Computed values

Ti on Si's site at the C core of the 90° Shockley partial in SiC [F-43m] (Burgers vector 1/6⟨112⟩, line along ⟨110⟩, glide plane (111), core structure: glide set, with the double-period reconstruction, one defect per 12.3 Å of line) was studied in dielectric-dependent r2SCAN hybrid on r2SCAN geometries (remark: the same calculation in r2SCAN missed its lab check in Si), where its binding energy to the dislocation in charge state 0 (positive = attractive) equals 0.85 eV.
H on an interstitial site at the Shockley partial with a 90° angle between Burgers vector and dislocation line in carbon (C) [Fd-3m, No. 227] (Burgers vector 1/6⟨112⟩, line along ⟨110⟩, glide plane (111), core structure: glide set, with the double-period reconstruction, one defect per 10.1 Å of line) was studied in r2SCAN (remark: this method missed its lab check in Si), where its segregation energy to the dislocation with E_F at VBM + 0.01 eV, sign chosen so that positive means attraction equals 2.41 eV and its segregation energy to the dislocation with E_F at VBM + 3.88 eV, sign chosen so that positive means attraction equals 3.40 eV.
Within r2SCAN, Pt dopant on the Ge lattice site at the Shockley partial with 30° between its line and Burgers vector in germanium (Ge) [Fd-3m, No. 227] (Burgers vector 1/6⟨112⟩, line along ⟨110⟩, glide plane (111), core structure: glide set, with its core atoms paired along the line, one defect per 16.1 Å of line) (remark: this method missed its lab check in Si) is found to have a binding energy to the dislocation (positive = attractive) for a mid-gap Fermi level, charge state -1 at the core and 0 in the bulk of 0.92 eV, a binding energy to the dislocation in charge state 0 (positive = attractive) of 0.92 eV and a binding energy to the dislocation in charge state -1 (positive = attractive) of 1.09 eV.
Interstitial Ta at the 90° Shockley partial in Si [Fd-3m] (Burgers vector 1/6⟨112⟩, line along ⟨110⟩, glide plane (111), core structure: glide set, with the single-period reconstruction, one defect per 15.4 Å of line) was studied in r2SCAN (remark: this method missed its lab check; the clean core has a lower form, which was corrected for), where its binding energy to the dislocation in charge state 0 (positive = attractive) equals 0.88 eV and its binding energy to the dislocation in charge state +1 (positive = attractive) equals 0.94 eV.
Within HSE06 on r2SCAN geometries, fluorine interstitial at the P-core 30-degree Shockley partial in indium phosphide (InP) [F-43m, No. 216] (Burgers vector 1/6⟨112⟩, line along ⟨110⟩, glide plane (111), core structure: glide set, with its core atoms paired along the line, one defect per 16.7 Å of line) (remark: the same calculation in r2SCAN missed its lab check in Si; includes the potential of a charged line, which depends on the cell) is found to have a segregation energy to the dislocation with E_F at VBM + 0.55 eV, sign chosen so that positive means attraction of 0.80 eV and a segregation energy to the dislocation with E_F at VBM + 1.29 eV, sign chosen so that positive means attraction of 0.80 eV.
Within dielectric-dependent r2SCAN hybrid on r2SCAN geometries, oxygen interstitial at the Sb-core 90-degree Shockley partial in gallium antimonide (GaSb) [F-43m, No. 216] (Burgers vector 1/6⟨112⟩, line along ⟨110⟩, glide plane (111), core structure: glide set, with the double-period reconstruction, one defect per 17.3 Å of line) (remark: the same calculation in r2SCAN missed its lab check in Si; an electronic state is unsure) is found to have a binding energy to the dislocation in charge state 0 (positive = attractive) of 0.72 eV.
Substitutional Sb on the As site at the Ga core of the Lomer edge dislocation in gallium arsenide (GaAs) [F-43m, No. 216] (Burgers vector 1/2⟨110⟩, line along ⟨110⟩, glide plane (001), core structure: 5/7 ring, one defect per 16.0 Å of line) was studied in r2SCAN (remark: this method missed its lab check in Si; the crystal between the cell's cores is strongly sheared), where its segregation energy to the dislocation with E_F at VBM + 0.24 eV, sign chosen so that positive means attraction equals 0.76 eV and its segregation energy to the dislocation with E_F at VBM + 0.37 eV, sign chosen so that positive means attraction equals 0.76 eV.
C_P substitutional defect at a 30° Shockley partial with Ga core in gallium phosphide (GaP) [F-43m, No. 216] (Burgers vector 1/6⟨112⟩, line along ⟨110⟩, glide plane (111), core structure: glide set, with its core atoms paired along the line, one defect per 15.4 Å of line) was studied in r2SCAN (remark: this method missed its lab check in Si; includes the potential of a charged line, which depends on the cell), where its segregation energy to the dislocation with E_F at VBM + 0.42 eV, sign chosen so that positive means attraction equals 0.88 eV and its segregation energy to the dislocation with E_F at VBM + 1.47 eV, sign chosen so that positive means attraction equals 0.09 eV.
Oxygen on the arsenic sublattice at the As-core 30° Shockley partial dislocation in boron arsenide (BAs) [F-43m, No. 216] (Burgers vector 1/6⟨112⟩, line along ⟨110⟩, glide plane (111), core structure: glide set, with its core atoms paired along the line, one defect per 13.5 Å of line) was studied in HSE06 on r2SCAN geometries (remark: the same calculation in r2SCAN missed its lab check in Si; includes the potential of a charged line, which depends on the cell; an electronic state is unsure), where its segregation energy to the dislocation with E_F at VBM + 0.12 eV, sign chosen so that positive means attraction equals 1.69 eV and its segregation energy to the dislocation with E_F at VBM + 1.16 eV, sign chosen so that positive means attraction equals 2.89 eV.
Within r2SCAN on PBEsol geometries, Cr_Mo at a ⟨100⟩-type edge dislocation in molybdenum (Mo) [Im-3m, No. 229] (Burgers vector ⟨100⟩, line along ⟨011⟩, glide plane (011), one defect per 8.9 Å of line) (remark: this method missed its lab check in other metals) is found to have a dislocation binding energy E_b (E_b > 0 means attraction) of 1.09 eV.
Co substituting for Al at an a-type threading edge dislocation (TED) in aluminum nitride (AlN) [P63mc, No. 186] (Burgers vector 1/3⟨11-20⟩, line along [0001], glide plane (1-100), core structure: 4 ring, one defect per 10.0 Å of line) was studied in r2SCAN (remark: this method missed its lab check in Si; the clean core has a lower form, which was corrected for), where its segregation energy to the dislocation with E_F at VBM + 0.56 eV, sign chosen so that positive means attraction equals 1.50 eV and its segregation energy to the dislocation with E_F at VBM + 3.09 eV, sign chosen so that positive means attraction equals 1.32 eV.